Computed values

With PBEsol, we obtain for the band of the O-H stretch of weakly hydrogen-bonded OH bonded to Hf (the lower in wavenumber of 2 such; one mode per cell) at the reacting site after the step O-H* + HfI4 → O-HfI3* + HI on hydroxylated monoclinic HfO2(-111), with 2.3 terminal OH and 2.3 bridging OH per nm² (1.3 nm² cell) (remark: not checked against measurements; the product may have lower forms; rough, from few k-points) an infrared intensity per cell, sum of the two in-plane polarizations of 590 km/mol.
Calculations on a single hydrogen atom on the (111) face of rhodium with transition-state theory on PBEsol (remark: the same calculation in r2SCAN+rVV10 missed its lab check on barriers) yield an adatom hop rate per path along the easy diffusion direction at 25 °C of 1.3e+11 s⁻¹ and an adatom hop rate per path along the easy diffusion direction at 100 °C of 3.3e+11 s⁻¹.
Calculations on Ga interstitial in a-SiBCN with 8% H (charge +1, mean over cells' lowest sites) with r²SCAN (remark: this method missed its lab check; the glass is a bond-switching model; the guest binds to a flaw of the glass in some cells) yield a shortest interatomic distance from Ga of 1.96 Å.
With RPBE, we obtain for a single Cu adatom on Ta(110) (unreacted with the surface) (remark: the same calculation in r2SCAN+rVV10 missed its lab check) an energy required to remove the adatom from the surface to vacuum as a free atom of 3.26 eV.
With r2SCAN with HSE06 band edges, we obtain for palladium on the silicon site in zinc-blende silicon carbide a highest stable defect charge state of 2 e and a lower limit of the stable charge states of -1 e.
Calculations on vacancy-mediated silver diffusion in hexagonal tantalum mononitride [P$\bar{6}$m2] (on N's site, paired with a vacancy of N) with r²SCAN yield a q$_{Bader}$(Ag) at the transition state of -0.69 e, a magnetic moment of Ag at the transition state of 0.0 μ_B, a saddle-point relaxation volume of 18.7 Å³, a d$_{min}$(Ag-N) at the TS of 2.10 Å and a d$_{min}$(Ag-Ta) at the TS of 2.37 Å.
Calculations on the H-decorated O vacancy close to the interface of HfO$_2$ on Si(001) (0.3 Å into the amorphous HfO2 from interface 1, the upper (001) face of Si against HfO2) with HSE06 (remark: one site in one model; one charge is only metastable; the passivant doesn't stay bonded at the defect; its depth differs with its charge; this method missed its lab check) yield an energy of the +1/0 charge transition level above the valence-band maximum of silicon of 1.76 eV and an energy of the +1/-1 charge transition level above the valence-band maximum of silicon of 1.19 eV.
Calculations on a Zn atom (bonded to 4 O; 2.98 Å from the defect) (the higher in coupling of 2 such) at an O vacancy (charge 0; the missing O was bonded to 2 In and 2 Zn; nearest metals In at 1.5 Å, Zn at 1.9 Å, In at 2.6 Å, Zn at 3.0 Å and Zn at 3.0 Å) in In-Zn-O in the amorphous phase (In:Zn at. ratio 1:2) with LAK on r2SCAN geometries (remark: such values missed their lab check; a learned potential made the glass; the sign means little, as η is near 1) yield a nuclear quadrupole coupling constant C_Q of ⁶⁷Zn of 26.1 MHz.
Calculations on a hydroxyl's H at interstitial H (charge +1) in Ga-Zn-O in the amorphous phase (Ga:Zn at. ratio 1:5) with LAK on r2SCAN geometries (remark: such values missed their lab check, which had only other elements; a learned potential made the glass; some sites include a lasting rearrangement of the glass) yield an absolute ²H quadrupole coupling constant C_Q, averaged over 8 sites of 0.260 MHz, a lowest absolute value of C_Q(²H) across 8 sites of 0.186 MHz, an upper end of the range of ²H C_Q magnitudes at 8 sites of 0.299 MHz and a 1σ dispersion in the magnitude of C_Q (e²qQ/h) for ²H over 8 sites of 0.047 MHz.
With a mean-field microkinetic model on r2SCAN+rVV10//rev-vdW-DF2 (worse than guessing on published processes), we obtain for thermal ALD of Mo3Si on Si-terminated Mo3Si(110) from MoCl4, then SiCl4, then H2 (doses: 10 Pa for 2 s then 100 Pa for 10 s then 100 Pa for 10 s, with 5 s purges) (remark: this model missed its lab check; the window has gaps; a dose's limit may be the assumed depth at some temperatures) a low-temperature edge of the ALD window for temperatures scanned from 50 to 400 °C of 150 °C and a highest temperature of the ALD window, scanned from 50 to 400 °C of 400 °C.
Calculations on the band of the Ge-H stretch of GeH bonded to Ge and two Si (one mode per cell) at the reacting site after the step NH3(g) → NH2* + H* (at the two atoms of one dimer (bare Ge and bare Ge)) on otherwise H-covered Si(001)-2×1 (2.4 nm² cell) with r2SCAN+rVV10 (remark: not checked against measurements; this method's intensities are noisy on Si and Ge, and weak ones by twofold or more; the product may have lower forms) yield an IR intensity per cell with the field normal to the surface of 20 km/mol.
Calculations on hexagonal close-packed zinc (r2SCAN structure) with PBEsol yield a product of bulk resistivity and electron mean free path for current along a, with constant mean free path of 9.99 ×10⁻¹⁶ Ω m², a c-axis ρ₀λ figure of merit in the constant-mean-free-path approximation of 7.88 ×10⁻¹⁶ Ω m² and a resistivity times electron mean free path (same λ for all states, from the directional mean of the conductivity) of 9.17 ×10⁻¹⁶ Ω m².
With ωB97M-V//ωB97X-D3(BJ), we obtain for the gas-phase dissociative electron attachment e⁻ + SiH(SH) → Si(SH) + H⁻ (remark: not checked against measurements) a thermochemical reaction threshold ΔE(0 K) of 2.47 eV.
With HSE06, we obtain for an O vacancy in amorphous In-Ga oxide (In:Ga = 3:1) (mean over 3 sites with 3 In around the O site, Fermi level at the conduction band minimum, against ½O2) (remark: a learned potential made the glass; not checked against measurements; some of its traps are shallow in r2SCAN, and may ionise in a larger cell) a formation energy in charge state 0 of 3.22 eV.
With rev-vdW-DF2, we obtain for the cyclopentadienyl complex [AlCp(N(CH$_3$)$_2$)2] on the (Al,Sc)-terminated Al$_3$Sc(111) facet a d(C–N) in the adsorbate of 1.48 Å, a maximum C-C bond length within the adsorbate of 1.47 Å and a d(Al–C) in the adsorbate of 2.11 Å.
With rev-vdW-DF2//r2SCAN+rVV10, we obtain for the reaction As (adatom) + Si (top layer) → As (top layer) + Si (adatom) (an adatom's exchange into the top layer) on clean Si$_{0.75}$Ge$_{0.25}$(001)-(2×1) strained to Si (−1.0%) (2.36 nm² cell) (remark: not checked against measurements; a bare dimer is flat rather than buckled in some state; one random arrangement of the alloy) an energy barrier of 1.20 eV and an E$_a$,rev of 1.17 eV.
Calculations on H bound to the Al vacancy in cubic ScAl [Pm$\bar{3}$m] with r²SCAN (remark: not checked against measurements) yield a log10 of the vacancy concentration per host atom required to trap 50% of the H at 100 °C of -9.4, a log10 of the vacancy concentration per host atom required to trap 50% of the H at 400 °C of -5.4 and a log10 of the vacancy concentration per host atom required to trap 50% of the H at 800 °C of -3.6.
With ωB97X-D3(BJ), we obtain for gaseous TaCl4(SMe)⁺ (doublet, cation of: tetrachloro(methanethiolato)tantalum) a ZPVE of 1.202 eV.
With r2SCAN+rVV10//rev-vdW-DF2, we obtain for the dissociation of adsorbed HCOOH into adsorbed CHOH and O on Cl-precovered Mo(110) (5.3 Cl atoms per nm²) (1.12 nm² cell) (remark: not checked against measurements; the layer rearranges into a higher form than its reference, and a lower one may exist) an energy of reaction with all species adsorbed separately of -1.08 eV.
Calculations on the Si-terminated CoSi$_2$(111) slab with As substituted at one Si site 4.5 Å below the surface with rev-vdW-DF2 (remark: this method missed its lab check on pure metals; the thin clean slab is slightly more stable with its upper planes slid) yield an energy change on replacing one silicon atom with arsenic drawn from gaseous AsH$_3$ less 3/2 H$_2$, the removed atom going to solid silicon of -0.03 eV and a segregation energy relative to the equivalent site 6.1 Å below the surface (negative if this site is favored) of 0.01 eV.
With r2SCAN with a full core hole, we obtain for an O atom (neighbours Ga at 1.89 Å (which has 4 O), Ga at 2.00 Å (3 O), In at 2.16 Å (5 O); 2.86 Å from the defect) at an O vacancy (charge 0; the missing O was bonded to 1 Ga and 2 Zn; nearest metals Ga at 1.4 Å, Zn at 1.6 Å, Zn at 2.4 Å, Zn at 3.2 Å and In at 3.5 Å) in a-InGaZnO$_4$ (low density, 5.24 g/cc) (1 eV broadening, energy scale calibrated to ZnO's measured peak) (remark: such values missed their lab check; a learned potential made the glass) an O K-edge absorption onset at a cross section of 0.25 Mb of 531.78 eV, an O K-edge XAS centroid (528–548 eV) of 538.11 eV, an E$_{peak}$ (O K-edge XAS, peak 1 of 3) of 533.4 eV, an O K-edge photoabsorption peak location (no. 2 of 3) of 536.3 eV and an oxygen K-edge NEXAFS peak position (3rd peak out of 3) of 538.8 eV.
Calculations on lutetium-doped wurtzite AlN (8.33% of cation sites) (stress-free, one quasi-random Al44Lu4N48 cell, lowest unconstrained path found for polarization reversal in 48 formula units) with r²SCAN (remark: not checked against measurements) yield a ΔE$_{sw}$ (switching barrier) of 74.0 meV per formula unit.
With r2SCAN+rVV10, we obtain for Te-substituted Pca2₁ ZrO$_2$, 6.25% of cation sites (stress-free, one quasi-random Zr30Te2O64 cell, uniform polarization reversal with the polar and spacer layers swapping roles) (remark: the band's highest image may be no saddle; another path to the same state is lower) a V‡ per cation site of 36.98 Å³ and a calculated E$_{gap}$ (at the transition state) of 3.43 eV.
Calculations on iridium on the gallium site in CuAu-I ordered InGaAs$_2$ [P$\bar{4}$m2] (net spin 0 μB at charge +2 and 1 μB at charge +1) with r²SCAN (remark: one charge would lose its carrier to a band; this method missed its lab check) yield a (2+/+) CTL above the VBM of -0.03 eV and a (2+/+) CTL below the CBM of 0.33 eV.